Calculated properties

Q: What does PET-OMAD-S (machine-learned potential) give for Ge$_3$N$_8$Si$_3$ (Pm, #6) ((001) biaxial strain, ε = +1.6%)?
A: The atomic volume is 12 A^3/atom.

Task: estimate the optB88-vdW result for FNaNb$_4$O$_5$ (P4/mmm, #123).
Answer: D(E) averaged from about 0.4 eV below to about 0.4 eV above E$_F$ 0.238 states/eV per atom

Task: estimate the GGA-PBE result for a sheet of BiSb3Te6 (+3% biaxial strain in its plane) (remark: doubtful: the k-points may have missed a band edge, or a crossing of bands).
Answer: ionization energy 5.2 eV

Q: What does rev-vdW-DF2 give for Mo$_2$SSe$_2$Te (P3m1, #156) (P3m1 configuration, 23% heteroatomic pairs)?
A: The lattice constant a is 3.328 Å, the unit-cell parameter c is 13.13 Å, the mass per unit volume is 6.716 g cm⁻³ and the mean NN distance is 2.535 Å.

Task: estimate the PBE+D3(BJ) result for AsAuBiCl (R3m, #160) (remark: doubtful).
Answer: electron band mass 0.45 m₀

Q: What does PET-MAD-S 1.6 (machine-learned potential) give for As$_2$Ga$_5$InN$_4$ (P3m1, #156)?
A: The Voigt–Reuss–Hill shear modulus is 16.70 GPa, the aggregate Young's modulus Y (VRH) is 46.84 GPa, the second-order elastic constant C$_{11}$ is 171.4 GPa, the second-order elastic constant C$_{12}$ is 87.96 GPa, the second-order elastic constant C$_{13}$ is 26.47 GPa and the second-order elastic constant C$_{33}$ is 126.1 GPa.

Q: What does PET-OMat-S (machine-learned potential) give for Li$_2$MgMnPd$_4$ (R-3m, #166) ((0001) biaxial strain, ε = -1.2%)?
A: The atomic volume is 14 A^3/atom.

Q: What does LDA+SOC give for CsKTe (F-43m, #216)?
A: The hole effective mass (harmonic mean over directions) is 1.945 m₀.